## reaction AlH3* + CuI* → AlH3I* + Cu* on Cu(111)
harmonic transition-state theory on r²SCAN+rVV10//rev-vdW-DF2 results
remark: the same calculation in rev-vdW-DF2 missed its lab check on barriers; close to its periodic image, so may depend on the cell's size; the barrier may be too low, as DFT didn't follow the whole path; a lower minimum lies just before the saddle; no saddle was found on the path
log10 of the forward rate constant in s⁻¹ (200 °C, per site at unit coverages): 9.7
log10 of the forward rate constant in s⁻¹ (300 °C, per site at unit coverages): 10.4
log10 of the forward rate constant in s⁻¹ (400 °C, per site at unit coverages): 10.8

## IrCl(CO)(ads) → Ir(CO)(ads) + Cl(ads) on IrAl(110) with mixed Al/Ir termination
harmonic transition-state theory on rev-vdW-DF2 results
remark: this method missed its lab check on barriers
log10 of the forward rate constant in s⁻¹ (200 °C): 7.0
log10 of the forward rate constant in s⁻¹ (300 °C): 8.0
log10 of the forward rate constant in s⁻¹ (400 °C): 8.7
log10 of the backward rate constant in s⁻¹ (300 °C, per site at unit coverages): 10.8

## AlH(CH3)I(ads) → AlHI(ads) + CH3(ads) on mixed-terminated (Al/Sc) Al3Sc(111)
harmonic transition-state theory on rev-vdW-DF2 results
remark: this method missed its lab check on barriers
log10 of the forward rate constant in s⁻¹ (200 °C): 3.7
log10 of the forward rate constant in s⁻¹ (300 °C): 5.2
log10 of the forward rate constant in s⁻¹ (400 °C): 6.2
log10 of the backward rate constant in s⁻¹ (300 °C, per site at unit coverages): 7.7
log10 of the reaction probability per collision from the gas (300 °C): 0.0

## elementary step Ti(C2H5)I3* → TiI3* + C2H5* on Al-terminated γ-phase TiAl(110)
harmonic transition-state theory on optB88-vdW//rev-vdW-DF2 results
remark: the same calculation in rev-vdW-DF2 missed its lab check on barriers
log10 of the forward rate constant in s⁻¹ (200 °C): 8.6
log10 of the forward rate constant in s⁻¹ (300 °C): 9.4
log10 of the forward rate constant in s⁻¹ (400 °C): 10.0
log10 of the backward rate constant in s⁻¹ (300 °C, per site at unit coverages): 9.0

## the reaction Mo(CO)4* → Mo(CO)3* + CO* on Si-terminated Mo5Si3(110)
harmonic transition-state theory on rev-vdW-DF2 results
remark: this method missed its lab check on barriers
log10 of the forward rate constant in s⁻¹ (200 °C): 11.5
log10 of the forward rate constant in s⁻¹ (300 °C): 11.7
log10 of the forward rate constant in s⁻¹ (400 °C): 11.9
log10 of the backward rate constant in s⁻¹ (300 °C, per site at unit coverages): 7.8

## reaction Ni(CH3CH(CH2)NCHCHNCH(CH3)CH3)(iPr-dad)* → Ni(iPr-dad)* + CH3CH(CH2)NCHCHNCH(CH3)CH3* on Ni-terminated δ-Ni2Si(100) (axes b < a < c), iPr-dad: 1,4-diisopropyl-1,4-diazabutadiene
harmonic transition-state theory on r²SCAN+rVV10//rev-vdW-DF2 results
remark: the same calculation in rev-vdW-DF2 missed its lab check on barriers; the barrier may be too low, as DFT didn't follow the whole path
log10 of the forward rate constant in s⁻¹ (200 °C): 9.0
log10 of the forward rate constant in s⁻¹ (300 °C): 9.8
log10 of the forward rate constant in s⁻¹ (400 °C): 10.4
log10 of the backward rate constant in s⁻¹ (300 °C, per site at unit coverages): 1.6

## the reaction CH2C(C)CH* → CH2CCH* + C* on Ru(10-11)
harmonic transition-state theory on r²SCAN+rVV10//rev-vdW-DF2 results
remark: the same calculation in rev-vdW-DF2 missed its lab check on barriers
log10 of the forward rate constant in s⁻¹ (200 °C): 0.8
log10 of the forward rate constant in s⁻¹ (300 °C): 3.0
log10 of the forward rate constant in s⁻¹ (400 °C): 4.6
log10 of the backward rate constant in s⁻¹ (300 °C, per site at unit coverages): -5.4

## TiSi(210) surface reaction TiI3* → TiI2* + I* (Si-terminated slab, cell edges b < c < a)
harmonic transition-state theory on optB88-vdW//rev-vdW-DF2 results
remark: the same calculation in rev-vdW-DF2 missed its lab check on barriers
log10 of the forward rate constant in s⁻¹ (200 °C): 7.3
log10 of the forward rate constant in s⁻¹ (300 °C): 8.3
log10 of the forward rate constant in s⁻¹ (400 °C): 8.9
log10 of the backward rate constant in s⁻¹ (300 °C, per site at unit coverages): 13.0